Calculated properties

crystal	system	theory	remark	result
hydrogenated amorphous silicon carbon nitride (SiCN:H) with 39 at.% H (model composition Si36N22C28H54)	reaction Si-N + HF → Si-F + H-N of one molecule with one Si-N bond, at one 1.73 Å bond picked as typical, with the attacked Si bonded to 1 H and 3 N, and the leaving N to 3 Si at angles of 100° and 131° to the bond, in the product	r2SCAN+rVV10	the glass is a bond-switching model; the attacked bond doesn't fully break	Bader effective charge of the Si being attacked 3.07 e; q_Bader(leaving N) -1.95 e; net atomic charge of the molecule's F from Bader analysis -0.87 e; transferred-H Bader charge 0.40 e
organosilicate glass (SiCOH) with CH3/Si = 2/3 (Si27C18O45H54 model)	reaction Si-O + H2O → Si-OH + H-O of one molecule with one Si-O bond, at one 1.62 Å bond picked as typical, with the attacked Si bonded to 3 O and 1 C, and the leaving O to 2 Si at an angle of 150° to the bond, before the molecule comes	r2SCAN+rVV10	the glass is a bond-switching model	Bader effective charge of the Si being attacked 3.16 e; q_Bader(leaving O) -1.64 e